First-principles data

Compound & System & Theory & Remark & Gas-phase electronic part of the Gibbs energy barrier at 25 °C [kJ/mol] & Continuum solvation part of the Gibbs energy barrier at 25 °C [kJ/mol] & Zero-point part of the Gibbs energy barrier at 25 °C [kJ/mol] & Thermal enthalpy part of the Gibbs energy barrier at 25 °C [kJ/mol] & Entropic (-TΔS) part of the Gibbs energy barrier at 25 °C [kJ/mol] \\
\hline
the aqueous cleavage of the Si-N bond of Si(NH2)3-NHSiH3 (a cluster model of silicon nitride) by water (helped by NH3) & 3 further explicit waters, etchant at 1 mol/L, associative path & ωB97M-V/SMD//B3LYP-D4 & this method missed its lab check; ωB97M-V's Si-N barriers are far below those from measured etch rates & 53.7 & -44.9 & 5.4 & -3.0 & 58.8 \\
HF$_{2}$⁻-mediated Ti–O bond breaking with NH$_{4}$⁺ participation in the TiO$_{2}$ model compound Ti(OH)$_{3}$-OTi(OH)$_{3}$ in water & 3 further explicit waters, etchant at 1 mol/L, its parts already together, a path on which the metal first binds the new group & ωB97M-V/SMD//B3LYP-D4 & this method missed its lab check; the metal has fewer neighbors than in many solids, so may react far more easily than its film; the metal may hold too few waters; ωB97M-V's barriers on metals are below measured ones; forms with a further bridge, which can be much lower, were left out & 21.5 & 37.6 & -6.8 & -1.2 & 2.1 \\
F⁻-promoted hydrolytic cleavage of the Si–N bond of Si(NH$_{2}$)$_{2}$F-NHSiH$_{3}$ (a cluster representing silicon nitride) in water & 3 further explicit waters, etchant at 1 mol/L, associative path & ωB97M-V/SMD//B3LYP-D4 & this method missed its lab check; probably overstates the barrier, as another protonated group would leave first; ωB97M-V's Si-N barriers are far below those from measured etch rates & 94.9 & -15.3 & -10.6 & -2.0 & 2.3 \\
Si–O bond cleavage by HCl in the low-k organosilicate cluster model Si(CH$_{3}$)(OH)$_{2}$-OSiH$_{3}$ in aqueous solution & 3 further explicit waters, etchant at 1 mol/L, its parts already together, associative path & ωB97M-V/SMD//B3LYP-D4 & this method missed its lab check & -11.1 & 42.2 & 1.2 & 1.4 & 49.9 \\
the aqueous cleavage of the In-O bond of [In(OH)3-OSi(OH)3]⁻ (a cluster model of a silicate of In) by water & 3 further explicit waters, in pure water, hydrolysis & ωB97M-V/SMD//B3LYP-D4 & this method missed its lab check; the metal has fewer neighbors than in many solids, so may react far more easily than its film; the metal may hold too few waters; ωB97M-V's barriers on metals are below measured ones; forms with a further bridge, which can be much lower, were left out & 34.8 & -4.7 & -5.8 & -0.2 & -0.8 \\
Ti(OH)$_{2}$F–OTi(OH)$_{3}$ + H2O (aqueous Ti–O cleavage, TiO$_{2}$ cluster model) & 3 further explicit waters, in pure water, hydrolysis & ωB97M-V/SMD//B3LYP-D4 & this method missed its lab check; the metal has fewer neighbors than in many solids, so may react far more easily than its film; the metal may hold too few waters; ωB97M-V's barriers on metals are below measured ones; forms with a further bridge, which can be much lower, were left out & 55.2 & -10.1 & -4.3 & -1.8 & 2.8 \\
aqueous Si(OH)$_{3}$-OSi(OH)$_{3}$ + OH⁻ reaction (Si–O cleavage, SiO$_{2}$ cluster model) & 1 further explicit water, etchant at 1 mol/L, associative path & ωB97M-V/SMD//B3LYP-D4 & this method missed its lab check; with so few waters the separated reactants lie too high, so the etchant seems too reactive & 39.3 & 7.7 & 0.2 & -3.3 & 7.7 \\
the aqueous oxidation of the Ge-Ge bond of GeH2(GeH3)-GeH3 (a cluster model of germanium) by H2O2 with HF & 3 further explicit waters, etchant at 1 mol/L, its parts already together, one-step oxidation & ωB97M-V/SMD//B3LYP-D4 & this method missed its lab check; B3LYP-D4 and ωB97M-V disagree, so the saddle may be misplaced; probably too high, as this functional overestimates saddles with a long O-O bond; ωB97M-V's barriers for Ge and SiGe are far above those from measured etch rates & 120.7 & 4.8 & -6.0 & 1.8 & 49.5 \\
the aqueous oxidation of the Si-H bond of Si(GeH3)2(SiH3)-H (a cluster model of SiGe) by peracetic acid & 3 further explicit waters, etchant at 1 mol/L, one-step oxidation & ωB97M-V/SMD//B3LYP-D4 & this method missed its lab check; B3LYP-D4 and ωB97M-V disagree, so the saddle may be misplaced; probably too high, as this functional overestimates saddles with a long O-O bond & 111.9 & -20.4 & -3.9 & 2.3 & 50.0 \\
HCl attack on an InCl$_{2}$(H$_{2}$O)-PH$_{2}$ cluster representing InP with In–P bond rupture in aqueous medium & 3 further explicit waters, etchant at 1 mol/L, its parts already together, a path on which the metal first binds the new group & ωB97M-V/SMD//B3LYP-D4 & this method missed its lab check; the metal has fewer neighbors than in many solids, so may react far more easily than its film; the metal may hold too few waters; ωB97M-V's barriers on metals are below measured ones & 72.8 & -18.3 & -9.0 & -2.6 & 6.1 \\
silicon nitride wet-etch step in which aqueous H$_{3}$O⁺ breaks the Si-N bond of the model cluster Si(OH)$_{3}$-NH$_{2}$ by acid hydrolysis & 6 further explicit waters, etchant at 1 mol/L, associative path & ωB97M-V/SMD//B3LYP-D4 & this method missed its lab check; ωB97M-V's Si-N barriers are far below those from measured etch rates & 20.0 & 8.4 & -6.0 & -2.5 & 4.8 \\
Si–N bond-breaking reaction between H$_{3}$PO$_{4}$ and SiF$_{3}$-NH$_{2}$ (silicon nitride in the cluster approximation) under aqueous conditions & 3 further explicit waters, etchant at 1 mol/L, associative path & ωB97M-V/SMD//B3LYP-D4 & this method missed its lab check; another path, with a much lower barrier, may be taken instead; ωB97M-V's Si-N barriers are far below those from measured etch rates & 92.5 & -14.5 & -10.0 & -0.3 & -0.4 \\
the aqueous cleavage of the Ga-As bond of Ga(OH)2(H2O)-AsH2 (a cluster model of GaAs) by OH⁻ & 1 further explicit water, etchant at 1 mol/L, hydrolysis & ωB97M-V/SMD//B3LYP-D4 & this method missed its lab check; the metal has fewer neighbors than in many solids, so may react far more easily than its film; the metal may hold too few waters; with so few waters the separated reactants lie too high, so the etchant seems too reactive; ωB97M-V's barriers on metals are below measured ones & 74.1 & 13.5 & -0.7 & -2.4 & 4.7 \\
aqueous Si(GeH$_{3}$)$_{3}$-GeH$_{3}$ + HF$_{2}$⁻ reaction (Si–Ge cleavage, SiGe cluster model) & 3 further explicit waters, etchant at 1 mol/L, associative path & ωB97M-V/SMD//B3LYP-D4 & this method missed its lab check; ωB97M-V's barriers for Ge and SiGe are far above those from measured etch rates & -19.3 & 63.3 & 1.1 & 2.0 & 51.5 \\
Zn-O bond cleavage in Zn(OH)(H$_{2}$O)$_{2}$-OSn(OH)$_{3}$ (a cluster model for In, Ga, Zn or Sn oxides such as IGZO or ITO) by aqueous H$_{3}$PO$_{4}$ & 3 further explicit waters, etchant at 1 mol/L, a path on which the metal first binds the new group & ωB97M-V/SMD//B3LYP-D4 & this method missed its lab check; the metal has fewer neighbors than in many solids, so may react far more easily than its film; the metal may hold too few waters; ωB97M-V's barriers on metals are below measured ones; forms with a further bridge, which can be much lower, were left out & 49.9 & -33.4 & -4.3 & -1.5 & 3.3 \\
the aqueous cleavage of the Si-Cl bond of Si(OH)3-Cl by HF & 3 further explicit waters, etchant at 1 mol/L, direct path with no adduct & ωB97M-V/SMD//B3LYP-D4 & this method missed its lab check & 4.0 & -7.6 & 2.2 & 0.7 & 46.9 \\
Si–N bond-breaking reaction between NH$_{3}$ and Si(NH$_{2}$)$_{2}$(OH)-NHSiH$_{3}$ (silicon nitride in the cluster approximation) under aqueous conditions & 3 further explicit waters, etchant at 1 mol/L, associative path & ωB97M-V/SMD//B3LYP-D4 & this method missed its lab check; ωB97M-V's Si-N barriers are far below those from measured etch rates & 69.4 & -52.1 & 11.8 & -8.2 & 70.5 \\
Zr–O bond cleavage in ZrF$_{3}$-OZr(OH)$_{3}$ (a cluster model of ZrO$_{2}$) by HF together with H$_{3}$O⁺ in aqueous solution & 3 further explicit waters, etchant at 1 mol/L, its parts already together, a path on which the metal first binds the new group & ωB97M-V/SMD//B3LYP-D4 & this method missed its lab check; the metal has fewer neighbors than in many solids, so may react far more easily than its film; the metal may hold too few waters; ωB97M-V's barriers on metals are below measured ones; forms with a further bridge, which can be much lower, were left out & 76.7 & -14.1 & -3.7 & -1.0 & 1.9 \\
aqueous-phase reaction of F⁻ with Ge(SiH$_{3}$)(OH)$_{2}$-H (SiGe cluster model) that breaks the Ge-H bond & 3 further explicit waters, etchant at 1 mol/L, associative path & ωB97M-V/SMD//B3LYP-D4 & this method missed its lab check; ωB97M-V's barriers for Ge and SiGe are far above those from measured etch rates & -8.7 & 74.7 & 5.5 & -5.8 & 67.2 \\
the aqueous cleavage of the Si-O bond of Si(CH3)3-OH (a cluster model of a low-k organosilicate) by F⁻ & 3 further explicit waters, etchant at 1 mol/L, associative path & ωB97M-V/SMD//B3LYP-D4 & this method missed its lab check & -20.9 & 58.8 & 3.2 & -2.1 & 57.4 \\
aqueous cleavage of the B-O bond of B(OH)2-OPO(OH)2 (a cluster model of borophosphosilicate glass) by HF with H3O⁺ & 3 further explicit waters, etchant at 1 mol/L, its parts already together, associative path & ωB97M-V/SMD//B3LYP-D4 & this method missed its lab check & -34.9 & -7.7 & 16.4 & -2.0 & 59.8 \\
silicon nitride wet-etch step in which aqueous H$_{3}$O⁺ breaks the Si-N bond of the model cluster Si(NH$_{2}$)$_{2}$F-NHSiH$_{3}$ by acid hydrolysis & 1 further explicit water, etchant at 1 mol/L, associative path & ωB97M-V/SMD//B3LYP-D4 & this method missed its lab check; probably overstates the barrier, as another protonated group would leave first; with so few waters the separated reactants lie too high, so the etchant seems too reactive; ωB97M-V's Si-N barriers are far below those from measured etch rates & 106.7 & -35.0 & -5.3 & -5.9 & 14.1 \\
aqueous cleavage of the Si-O bond of Si(OSiH3)2(CH3)-OSiH3 (a cluster model of a low-k organosilicate) by NH2OH (by its O) & 3 further explicit waters, etchant at 1 mol/L, associative path & ωB97M-V/SMD//B3LYP-D4 & this method missed its lab check & 46.9 & -13.8 & 6.5 & -3.0 & 61.2 \\
aq. Cl$_{2}$ oxidation of Si(GeH$_{3}$)(OH)$_{2}$-GeH$_{3}$ (Si-Ge bond, SiGe cluster model) & 3 further explicit waters, etchant at 1 mol/L, one-step oxidation & ωB97M-V/SMD//B3LYP-D4 & this method missed its lab check; ωB97M-V's barriers for Ge and SiGe are far above those from measured etch rates & -6.6 & 18.4 & 7.7 & -1.8 & 60.2 \\